formula  case  functional  remark  result
amorphous Si3N4 with surface densities of 4.3 NH2 and 4.3 NH per nm²  bis(acetylacetonato)dioxomolybdenum adsorbed on a full inhibitor layer of acetic acid (bound by AcOH + NH2* → C2H3O2* + NH3; 4.3 per nm²), 1.16 nm² periodic slab, gas held at 10 Pa  transition-state theory on rev-vdW-DF2//r²SCAN+rVV10  not checked against measurements; one patch of a glass that a learned potential made; the slab has a lower form; with estimated vibrations  log10 of the equilibrium fractional coverage by the intact molecule, ignoring reactions (250 °C) -7.2
amorphous SiO2 with 4.1 OH per nm²  reaction O-H* + MoCl5 → O-MoCl4* + HCl at a full inhibitor layer of butyltrihydroxysilane (bound by Si(nBu)(OH)3 + H* → SiC4H11O2* + H2O; 2.8 per nm²), 1.45 nm² cell, gas at 10 Pa  transition-state theory on r²SCAN+rVV10  not checked against measurements; one patch of a glass that a learned potential made; the slab has a lower form; with estimated vibrations  log10 of the prefactor of the reaction from the adsorbed state in s⁻¹ (400 °C) 13.1; log10 of the rate constant of the reaction from the adsorbed state in s⁻¹ (400 °C) 0.1
1,3-CHD_ads → cyclo[CH2CHCHCHCHCH]_ads + H_ads on the (111) facet of Ir  chd: 1,3-cyclohexadiene  RPBE//rev-vdW-DF2  not checked against measurements  reaction energy (each species adsorbed separately) -0.35 eV
nitrogen incorporated in place of oxygen in an amorphous InGaZnO4 network quenched at 270 kelvin per picosecond  on the oxygen site formerly bound to gallium at 1.84 Å, zinc at 2.05 and 2.18 Å and indium at 2.14 Å, Fermi energy at the conduction band edge, with respect to ½N2 and ½O2  DD-PBE0  a learned potential made the glass; not checked against measurements, and a related check on crystals missed; a single hole may be bound too weakly; one site in one model  formation energy (charge 0) 4.96 eV
sapphire (Al2O3)  La substitutional on Al (La_Al), charge +2, spin 1, about C1 symmetry, nucleus: O with 3 Al at 1.87 to 1.95 Å, 1 O at 2.10 Å and 1 La at 2.23 Å, 2.1 Å from the atom with the most spin  PBEsol on HSE06 geometries  -  isotropic ¹⁷O hyperfine coupling a -24.3 MHz; axial ¹⁷O hyperfine coupling b (A∥ = a + 2b) -25.9 MHz; quadrupole coupling eQVzz/h of ¹⁷O -3.89 MHz; net spin on the atom (in its Voronoi cell) 0.316 electrons
amorphous HfO2 with 6.7 OH per nm²  reaction C6H6N* + H* → aniline at a full inhibitor layer of aniline (bound by aniline + OH* → C6H6N* + H2O; 4.2 per nm²), 1.19 nm² cell  transition-state theory on rev-vdW-DF2//r²SCAN+rVV10  r2SCAN+rVV10 missed its lab check on layers' densities and losses; one patch of a glass that a learned potential made; other bonds change too; with estimated vibrations  Arrhenius activation energy of desorption of the gaseous product (250 °C) 1.15 eV; log10 of the rate constant of desorption of the gaseous product in s⁻¹ (250 °C) 7.0
Si  O interstitial defect (O_i), charge 0, C2 symmetry, local vibrational mode: the 2nd highest of 2, mostly of atoms other than the defect's O  r2SCAN meta-GGA  -  share of the mode's kinetic energy (on a Si 1.61 Å from the defect's O, the higher in share of 2 such) 0.48; share of the mode's kinetic energy (on a Si 1.61 Å from the defect's O, the lower in share of 2 such) 0.48
GaN  Re substitutional on Ga (Re_Ga), total magnetic moment 0 μB for q = +4 and 1 μB for q = +3  HISS  an unsure charge correction; such values missed their lab check  vertical emission energy if radiative (electron capture at charge +4) 2.97 eV; vertical photoionization energy (hole release from charge +4) 1.09 eV
pristine RuAl(110)  C atom (bonded to H, N and C, and to Al and Ru of the surface) of intact adsorbed pyridine, coverage 1.00 × 10¹⁴ cm⁻²  r²SCAN on r²SCAN+rVV10 geometries  -  Bader charge of C (ground state) 0.14 e; Bader charge of C (with the core hole, counting its charge) -0.85 e; adsorbate's gain of Bader electrons with the core hole (which overstates the charge transfer) 0.90
Ru(10-10) with one Ru atom 0.7 Å below the surface replaced by Al  -  rev-vdW-DF2  this method missed its lab check on pure metals  substitution energy (Al taken from solid Al, Ru returned to solid Ru) -1.56 eV; segregation energy (from the like site 4.6 Å deep, negative if this site is favored) -0.97 eV
substrate-free Hf0.5Zr0.5O2 film with a thickness of 6 cation layers, cut parallel to the (100) plane of the polar Pca21 crystal  polar axis along c, alternating Hf and Zr planes, 2 HF adsorbed per 26 Å² surface cell on each side  LDA on r²SCAN+rVV10 geometries  not checked against measurements  surface energy (mean of both faces, relative to the crystal and free HF at 0 K) -1.06 J/m²; energy relative to the bulk monoclinic (P21/c) phase and free HF at 0 K -236.8 meV per cation; energy of the crystal that it was cut from relative to the bulk monoclinic (P21/c) phase 43.3 meV per cation; energy change from the bare film (per HF taken up, negative if favorable) -2.290 eV
reaction Mo(N(CH3)2)4(g) + 2 Si2H6(g) → Mo(s) + 4 SiH3N(CH3)2(g)  -  ωB97M-V with measured sublimation enthalpies  this method missed its lab check  reaction enthalpy at 298 K -4.20 eV